Relaxed structures from a DFT study of As on Ga's site at the As core of the Frank partial of vacancy type in GaAs (F-43m)

They can include metastable forms and reference structures, such as a clean host or a free molecule. Learned potentials proposed many of the starting structures, and made any amorphous part.

The defect in the dipole's cell (As309Ga307), relaxed in r2SCAN:
616
Lattice="21.3215 -21.2769 -1.8854 20.0624 21.2769 1.9412 0 0 16.0337" pbc="T T T"
Ga 23.931 -14.344 0.048
As 23.964 -11.881 0.041
As 16.996 -11.631 0.049
Ga 26.282 -11.048 0.029
Ga 19.343 -10.95 0.048
Ga 12.424 -10.366 0.042
As 26.29 -8.591 0.03
As 19.378 -8.499 0.045
As 12.426 -7.9 0.029
Ga 21.701 -7.758 0.041
Ga 28.542 -7.636 0.012
As 33.074 -7.5 0.037
Ga 14.792 -7.348 0.043
Ga 7.888 -6.582 0.025
Ga 35.271 -6.288 0.049
As 21.711 -5.312 0.042
As 28.521 -5.227 0.021
As 14.813 -4.9 0.038
Ga 24.014 -4.549 0.034
Ga 17.173 -4.317 0.043
As 7.957 -4.105 0.021
Ga 30.564 -3.9 0.031
As 35.281 -3.757 0.044
Ga 10.319 -3.479 -0.034
Ga 3.37 -2.953 0.007
Ga 37.638 -2.865 0.045
As 24.109 -2.115 0.034
As 17.203 -1.897 0.048
Ga 29.557 -1.713 0.027
Ga 26.377 -1.236 0.014
As 3.536 -0.471 0.001
As 37.708 -0.367 0.035
Ga 8.493 0.212 0.04
As 19.102 -18.35 0.074
Ga 21.488 -17.586 0.076
As 21.575 -15.123 0.057
Ga 16.941 -14.1 0.058
Ga 19.535 -1.174 0.052
Ga 14.814 2.131 0.377
As 12.549 1.828 1.721
As 7.288 6.202 1.933
Ga 9.464 7.441 1.877
As 9.554 9.931 1.901
Ga 11.682 11.279 1.928
As 18.634 14.31 1.946
As 21.053 17.562 1.942
As 27.463 -11.787 2.048
As 13.541 -11.32 2.035
Ga 22.81 -11.049 2.046
Ga 15.893 -10.707 2.048
Ga 29.694 -10.664 2.026
As 22.841 -8.591 2.042
As 15.916 -8.251 2.041
As 29.766 -8.193 2.033
Ga 25.151 -7.772 2.035
Ga 18.266 -7.618 2.045
As 8.972 -7.539 2.031
Ga 11.324 -6.938 2.03
Ga 31.895 -6.813 2.039
As 25.156 -5.322 2.035
As 18.288 -5.178 2.045
As 11.322 -4.452 2.038
Ga 20.607 -4.455 2.045
Ga 27.417 -4.4 2.022
As 31.893 -4.299 2.036
Ga 13.699 -4.01 2.045
As 4.523 -3.81 2.017
Ga 6.914 -3.109 2.023
Ga 34.055 -2.953 2.039
As 20.68 -2.017 2.043
As 27.74 -1.968 2.021
Ga 22.995 -1.251 2.036
As 7.167 -0.575 2.039
As 34.064 -0.319 2.027
Ga 4.8 0.328 2.008
Ga 38.957 0.445 2.03
Ga 31.878 0.987 2.019
As 23.004 1.177 2.034
Ga 25.313 1.951 2.021
As 4.921 2.826 1.974
As 32.157 3.472 2.007
Ga 7.29 3.668 1.966
Ga 34.541 4.028 2.008
As 11.852 4.11 1.953
As 25.314 4.359 2.013
As 18.591 4.527 2.023
Ga 27.657 4.934 2.01
Ga 14.055 5.23 2.024
Ga 20.871 5.312 2.01
As 34.648 6.517 1.994
As 27.73 7.369 1.992
As 14.011 7.62 1.958
As 20.862 7.75 1.981
Ga 30.107 7.876 1.992
Ga 23.175 8.495 1.984
Ga 16.283 8.554 1.969
As 30.124 10.336 1.979
As 23.202 10.939 1.97
As 16.288 10.999 1.95
Ga 25.543 11.632 1.972
Ga 18.6 11.853 1.958
As 25.585 14.083 1.96
Ga 20.978 15.102 1.952
As 22.669 -18.409 2.09
Ga 17.932 -17.496 2.076
As 25.099 -15.144 2.066
As 18.055 -15.015 2.06
Ga 20.415 -14.282 2.061
Ga 27.436 -14.281 2.063
As 20.475 -11.818 2.05
As 13.69 -1.545 2.098
Ga 16.12 -1.066 2.078
As 16.305 1.316 2.111
Ga 18.57 2.103 2.059
As 10.644 6.825 3.91
As 12.857 10.63 3.948
As 15.138 14.216 3.942
Ga 17.458 15.111 3.947
As 17.501 17.584 3.936
Ga 19.874 18.392 3.94
As 19.979 20.87 3.921
As 16.997 -11.64 4.047
Ga 12.441 -10.384 4.032
As 26.279 -8.581 4.047
As 19.38 -8.502 4.045
As 12.453 -7.929 4.008
Ga 21.703 -7.759 4.045
Ga 28.519 -7.602 4.03
As 33.072 -7.481 4.05
Ga 14.809 -7.344 4.043
Ga 7.869 -6.617 4.038
As 21.716 -5.313 4.044
As 28.504 -5.2 4.034
As 14.837 -4.89 4.046
Ga 24.018 -4.548 4.039
As 7.911 -4.141 4.04
Ga 30.559 -3.896 4.038
As 35.279 -3.751 4.042
Ga 3.356 -2.949 4.01
Ga 37.636 -2.862 4.049
As 24.115 -2.114 4.038
Ga 29.555 -1.708 4.011
Ga 26.382 -1.236 4.034
As 3.488 -0.464 3.984
As 37.706 -0.364 4.031
Ga 1.15 0.394 3.98
As 30.539 0.493 4.029
Ga 35.358 0.504 4.019
As 26.411 1.145 4.036
Ga 21.895 2.021 4.044
As 8.503 2.852 3.989
As 35.614 3.038 4.014
Ga 3.737 3.658 3.982
As 28.744 4.118 4.032
Ga 10.598 4.315 4.012
As 15.277 4.514 4
As 21.937 4.456 4.031
Ga 31.13 4.482 4.024
Ga 24.242 5.199 4.034
Ga 17.513 5.378 4.02
As 31.211 6.942 4.001
Ga 33.573 7.492 3.995
As 24.283 7.631 3.99
As 17.462 7.798 3.972
Ga 12.791 8.161 3.965
Ga 26.621 8.292 3.974
Ga 19.758 8.604 3.984
As 26.651 10.727 3.971
As 19.761 11.046 3.965
Ga 29.024 11.275 3.981
Ga 15.096 11.728 3.954
Ga 22.089 11.812 3.97
As 22.133 14.267 3.959
Ga 24.489 14.993 3.965
As 19.096 -18.35 4.086
Ga 21.481 -17.585 4.092
As 21.564 -15.121 4.072
Ga 23.916 -14.34 4.07
Ga 16.939 -14.108 4.061
As 23.951 -11.876 4.057
Ga 19.343 -10.953 4.052
Ga 26.265 -11.038 4.052
Ga 35.272 -6.28 4.054
Ga 17.197 -4.328 4.061
Ga 10.277 -3.614 4.139
As 17.26 -1.908 4.066
Ga 19.579 -1.167 4.051
Ga 8.299 0.227 4.126
As 19.599 1.263 4.092
Ga 15.325 2.124 4.15
As 12.953 1.699 4.176
Ga 12.676 -0.724 4.274
As 10.334 -1.193 4.827
Ga 28.623 1.827 4.79
As 12.04 3.56 5.81
Ga 9.508 7.459 5.945
As 14.022 7.511 5.942
As 9.549 9.953 5.927
Ga 11.676 11.305 5.946
As 21.044 17.56 5.948
As 13.541 -11.328 6.041
Ga 15.896 -10.726 6.048
Ga 29.674 -10.625 6.023
As 15.927 -8.277 6.033
As 29.753 -8.164 6.037
Ga 25.143 -7.762 6.05
As 8.975 -7.563 6.041
Ga 11.36 -7.084 6.036
Ga 31.889 -6.794 6.048
As 25.151 -5.312 6.049
As 11.412 -4.653 6.041
Ga 27.413 -4.391 6.043
As 31.889 -4.282 6.048
As 4.476 -3.835 6.022
Ga 6.847 -3.141 6.033
Ga 34.071 -2.964 6.049
As 27.754 -1.962 6.04
Ga 23.001 -1.261 6.046
As 6.932 -0.595 6.028
As 34.13 -0.347 6.037
Ga 4.656 0.349 6.012
Ga 38.942 0.445 6.04
Ga 31.94 0.866 6.028
As 22.969 1.167 6.05
Ga 25.245 1.913 6.033
As 4.934 2.836 5.998
As 32.154 3.409 6.016
Ga 7.34 3.671 6.011
Ga 34.527 4.017 6.015
As 25.358 4.343 6.02
Ga 14.012 5.08 5.969
Ga 27.685 5.068 6.013
Ga 20.837 5.304 6.037
As 7.316 6.209 5.958
As 34.646 6.506 6
As 27.716 7.466 5.998
As 20.869 7.744 5.989
Ga 30.111 7.894 5.999
Ga 16.273 8.516 5.967
Ga 23.182 8.492 5.993
As 30.135 10.348 5.987
As 23.198 10.933 5.977
As 16.286 10.972 5.955
Ga 25.542 11.601 5.982
Ga 18.596 11.842 5.965
As 25.572 14.055 5.972
As 18.629 14.302 5.954
Ga 20.974 15.098 5.958
As 22.672 -18.41 6.1
Ga 17.927 -17.495 6.086
As 25.099 -15.144 6.079
As 18.049 -15.013 6.072
Ga 20.407 -14.278 6.074
Ga 27.443 -14.299 6.076
As 20.467 -11.814 6.062
As 27.461 -11.792 6.057
Ga 22.801 -11.043 6.06
As 22.835 -8.585 6.055
Ga 18.273 -7.636 6.052
As 18.307 -5.202 6.053
Ga 20.618 -4.466 6.052
Ga 13.756 -4.04 6.084
As 20.692 -2.031 6.052
Ga 16.233 -1.053 6.101
Ga 18.52 2.112 6.125
As 18.54 4.539 6.061
As 13.882 -1.601 6.179
As 16.221 1.349 6.238
Ga 28.622 1.829 7.264
As 10.333 -1.215 7.39
As 10.819 6.624 7.799
Ga 12.806 8.141 7.931
As 12.883 10.616 7.928
As 15.14 14.222 7.945
As 17.497 17.587 7.943
Ga 19.869 18.396 7.948
As 19.967 20.874 7.931
As 12.462 -7.985 8.042
Ga 28.52 -7.606 8.049
As 33.075 -7.493 8.044
Ga 14.823 -7.411 8.045
Ga 7.864 -6.628 8.042
As 14.876 -4.984 8.044
As 7.907 -4.157 8.03
Ga 10.285 -3.658 7.975
Ga 3.341 -2.957 8.025
Ga 29.555 -1.706 8.047
Ga 26.38 -1.232 8.038
As 3.449 -0.471 8.015
Ga 8.25 0.14 7.994
Ga 1.128 0.393 8.004
As 30.538 0.495 8.028
As 26.412 1.149 8.032
As 8.57 2.72 8.007
As 35.611 3.038 8.023
Ga 3.746 3.657 8
As 28.742 4.124 8.001
As 21.947 4.452 8.033
Ga 31.129 4.48 8.005
Ga 24.247 5.197 8.007
As 31.211 6.94 8.002
Ga 33.573 7.487 7.999
As 24.278 7.626 8.003
As 17.451 7.775 7.977
Ga 26.617 8.281 8.02
Ga 19.748 8.583 7.985
As 26.643 10.714 7.997
As 19.751 11.029 7.972
Ga 29.015 11.257 7.992
Ga 15.108 11.733 7.953
Ga 22.078 11.796 7.978
As 22.116 14.251 7.966
Ga 24.467 14.97 7.971
Ga 17.459 15.115 7.954
As 19.094 -18.35 8.094
Ga 21.479 -17.586 8.097
As 21.562 -15.121 8.081
Ga 23.914 -14.339 8.078
Ga 16.938 -14.102 8.074
As 23.949 -11.875 8.066
As 16.995 -11.636 8.062
Ga 19.34 -10.95 8.068
Ga 26.263 -11.035 8.054
Ga 12.435 -10.427 8.055
As 26.276 -8.579 8.055
As 19.377 -8.5 8.064
Ga 21.699 -7.756 8.061
Ga 35.274 -6.285 8.063
As 21.713 -5.31 8.063
As 28.504 -5.203 8.051
Ga 24.014 -4.545 8.056
Ga 17.217 -4.354 8.065
Ga 30.558 -3.895 8.056
As 35.28 -3.755 8.059
Ga 37.637 -2.863 8.062
As 24.113 -2.111 8.057
As 17.311 -1.938 8.085
Ga 19.612 -1.185 8.075
Ga 12.637 -0.67 8.13
As 37.708 -0.365 8.055
Ga 35.359 0.504 8.051
As 19.645 1.246 8.094
Ga 21.925 2.018 8.073
As 15.089 4.524 8.085
Ga 17.388 5.348 8.055
Ga 15.026 2.14 8.256
Ga 10.913 3.747 8.271
As 12.644 1.715 8.886
Ga 9.541 7.428 9.738
As 7.363 6.156 9.936
As 14.091 7.649 9.94
As 9.56 9.928 9.868
Ga 11.685 11.286 9.916
Ga 27.464 -14.303 10.036
As 27.47 -11.803 10.046
Ga 29.706 -10.691 10.01
As 29.771 -8.215 10.036
As 8.964 -7.567 10.047
Ga 11.337 -7.034 10.016
As 11.356 -4.596 10.002
Ga 13.731 -4.125 10.02
As 4.485 -3.845 10.024
Ga 6.866 -3.16 10.036
As 13.803 -1.718 10.04
As 7.019 -0.65 10.013
As 34.065 -0.32 10.046
Ga 4.733 0.312 9.993
Ga 31.879 0.986 10.038
As 4.97 2.811 9.994
As 32.156 3.471 10.026
Ga 7.403 3.587 10.018
Ga 34.539 4.027 10.026
As 25.314 4.356 10.03
As 18.543 4.522 10.037
Ga 27.657 4.928 10.027
Ga 20.834 5.303 10.025
As 34.645 6.514 10.012
As 27.725 7.361 10.01
As 20.848 7.741 10.003
Ga 30.102 7.865 10.009
Ga 23.164 8.481 10.004
Ga 16.337 8.573 9.978
As 30.123 10.321 9.997
As 23.188 10.923 9.987
As 16.308 11.012 9.964
Ga 25.528 11.608 9.99
Ga 18.612 11.858 9.974
As 25.562 14.055 9.977
As 18.634 14.312 9.962
Ga 20.973 15.099 9.968
As 21.035 17.558 9.957
As 22.678 -18.414 10.097
Ga 17.927 -17.495 10.095
As 25.116 -15.155 10.069
As 18.048 -15.013 10.083
Ga 20.407 -14.28 10.083
As 20.467 -11.816 10.074
As 13.542 -11.336 10.067
Ga 22.801 -11.044 10.069
Ga 15.896 -10.726 10.07
As 22.833 -8.586 10.066
As 15.925 -8.279 10.066
Ga 25.142 -7.765 10.059
Ga 18.269 -7.629 10.072
Ga 31.896 -6.822 10.051
As 25.15 -5.315 10.061
As 18.302 -5.192 10.083
Ga 20.615 -4.461 10.074
Ga 27.411 -4.392 10.057
As 31.894 -4.306 10.054
Ga 34.056 -2.956 10.057
As 20.699 -2.024 10.089
As 27.736 -1.963 10.055
Ga 23.007 -1.254 10.07
Ga 16.154 -1.104 10.059
Ga 38.952 0.444 10.058
As 23.015 1.173 10.083
As 16.279 1.294 10.132
Ga 25.32 1.949 10.055
Ga 18.541 2.096 10.083
Ga 13.995 5.263 10.141
As 11.589 4.736 10.62
As 10.288 -1.26 11.201
As 12.756 1.522 11.36
As 10.834 6.862 11.717
Ga 12.527 -0.832 11.95
Ga 12.889 8.25 11.929
As 12.886 10.684 11.941
As 12.443 -7.936 12.04
Ga 28.533 -7.627 12.043
As 7.896 -4.166 12.049
Ga 10.249 -3.554 11.968
Ga 3.359 -2.962 12.029
Ga 29.557 -1.715 12.028
As 3.512 -0.479 12.019
Ga 8.353 0.023 12.033
Ga 1.172 0.387 12.012
As 30.541 0.487 12.047
Ga 35.358 0.503 12.042
As 8.552 2.571 12.033
As 35.61 3.039 12.035
Ga 3.752 3.642 11.982
As 28.743 4.113 12.049
As 21.923 4.446 12.036
Ga 31.128 4.479 12.043
Ga 24.23 5.188 12.046
Ga 17.454 5.345 12.049
As 31.209 6.938 12.019
Ga 33.572 7.482 12.02
As 24.268 7.618 12.011
As 17.441 7.772 12.002
Ga 26.608 8.276 11.993
Ga 19.736 8.581 12.011
As 26.636 10.707 11.988
As 19.746 11.026 11.986
Ga 29.009 11.255 11.996
Ga 15.125 11.75 11.967
Ga 22.072 11.792 11.99
As 15.147 14.229 11.957
As 22.112 14.246 11.975
Ga 24.463 14.965 11.981
Ga 17.464 15.117 11.966
As 17.501 17.587 11.955
Ga 19.871 18.393 11.962
As 19.972 20.871 11.957
As 19.1 -18.35 12.099
Ga 21.486 -17.589 12.099
As 21.572 -15.124 12.083
Ga 23.927 -14.345 12.072
Ga 16.935 -14.106 12.087
As 23.958 -11.88 12.068
As 16.992 -11.638 12.08
Ga 19.338 -10.953 12.079
Ga 26.274 -11.044 12.052
Ga 12.433 -10.386 12.061
As 26.284 -8.587 12.056
As 19.375 -8.503 12.078
Ga 21.698 -7.76 12.073
As 33.074 -7.497 12.06
Ga 14.807 -7.377 12.065
Ga 7.855 -6.626 12.051
Ga 35.273 -6.285 12.07
As 21.712 -5.315 12.077
As 28.514 -5.221 12.051
As 14.835 -4.941 12.058
Ga 24.013 -4.55 12.068
Ga 17.181 -4.327 12.082
Ga 30.563 -3.904 12.057
As 35.28 -3.755 12.059
Ga 37.637 -2.863 12.07
As 24.112 -2.117 12.074
As 17.234 -1.905 12.093
Ga 19.553 -1.17 12.079
Ga 26.378 -1.238 12.065
As 37.707 -0.365 12.058
As 26.416 1.142 12.065
As 19.543 1.26 12.128
Ga 21.853 2.014 12.073
Ga 15.052 2.104 12.058
As 15.202 4.493 12.07
Ga 11.011 3.049 12.258
Ga 28.628 1.823 12.812
Ga 9.527 7.318 13.845
As 7.327 6.133 13.912
As 9.594 9.852 13.864
Ga 11.685 11.281 13.948
Ga 27.461 -14.304 14.044
As 27.476 -11.806 14.048
Ga 29.724 -10.716 14.008
As 29.781 -8.232 14.034
Ga 11.328 -6.997 14.032
As 11.323 -4.553 14.002
Ga 13.683 -4.073 14.049
As 4.499 -3.835 14.037
As 13.726 -1.633 14.01
Ga 4.788 0.302 14.019
Ga 31.94 0.864 14.047
As 4.947 2.803 13.985
As 32.153 3.408 14.035
Ga 7.352 3.575 13.986
Ga 34.525 4.018 14.038
As 25.353 4.339 14.032
Ga 13.896 5.018 14.047
Ga 27.681 5.061 14.029
Ga 20.828 5.281 14.043
As 34.643 6.508 14.027
As 13.98 7.474 13.958
As 27.711 7.459 14.016
As 20.847 7.724 14.015
Ga 30.106 7.891 14.016
Ga 16.236 8.486 13.997
Ga 23.162 8.477 14.014
As 30.128 10.344 14.005
As 23.184 10.917 13.996
As 16.274 10.952 13.977
Ga 25.528 11.588 13.998
Ga 18.584 11.829 13.986
As 25.559 14.037 13.984
As 18.624 14.293 13.973
Ga 20.968 15.09 13.978
As 21.044 17.552 13.966
As 22.676 -18.413 14.105
Ga 17.932 -17.495 14.102
As 25.115 -15.155 14.073
As 18.054 -15.013 14.09
Ga 20.415 -14.281 14.087
As 20.474 -11.817 14.08
As 13.532 -11.311 14.075
Ga 22.809 -11.049 14.073
Ga 15.888 -10.712 14.081
As 22.841 -8.59 14.073
As 15.911 -8.261 14.079
Ga 25.151 -7.772 14.064
As 8.964 -7.556 14.056
Ga 18.259 -7.626 14.079
Ga 31.895 -6.819 14.062
As 25.157 -5.321 14.067
As 18.284 -5.19 14.082
Ga 20.6 -4.462 14.077
Ga 27.422 -4.404 14.058
As 31.896 -4.301 14.062
Ga 6.879 -3.136 14.057
Ga 34.072 -2.972 14.066
As 20.661 -2.028 14.083
As 27.757 -1.973 14.058
Ga 22.975 -1.263 14.072
Ga 16.094 -1.025 14.073
As 7.105 -0.63 14.087
As 34.128 -0.351 14.056
Ga 38.956 0.444 14.063
As 22.954 1.163 14.063
Ga 25.233 1.911 14.05
Ga 18.329 2.084 14.118
As 18.533 4.508 14.059
As 15.957 1.373 14.225
As 12.175 3.285 14.345
As 10.477 -1.109 15.334
Ga 28.624 1.827 15.283
Ga 10.652 4.282 15.889
As 10.671 6.787 15.897
As 12.727 -0.464 15.999
Ga 1.184 0.387 16.02
As 30.538 0.49 16.046
As 26.411 1.146 16.041
As 8.539 2.845 16.031
As 35.615 3.037 16.041
Ga 3.745 3.643 15.983
As 28.74 4.123 16.019
As 21.947 4.447 16.041
Ga 31.127 4.482 16.022
Ga 24.247 5.193 16.02
As 31.209 6.943 16.019
Ga 33.568 7.499 16.025
As 24.277 7.624 16.019
As 17.422 7.755 16.008
Ga 12.801 8.142 15.95
Ga 26.615 8.283 16.036
Ga 19.724 8.576 16.009
As 12.863 10.614 15.957
As 26.641 10.716 16.013
As 19.743 11.023 15.993
Ga 29.012 11.266 16.008
Ga 15.097 11.727 15.971
Ga 22.072 11.794 15.997
As 15.137 14.217 15.964
As 22.118 14.249 15.984
Ga 24.472 14.974 15.984
Ga 17.457 15.112 15.972
As 17.503 17.585 15.962
Ga 19.878 18.392 15.968
As 19.988 20.871 15.96
Ga 35.359 0.503 16.066
As 19.576 1.255 16.061
Ga 21.877 2.015 16.063
As 15.167 4.494 16.065
Ga 17.441 5.322 16.067
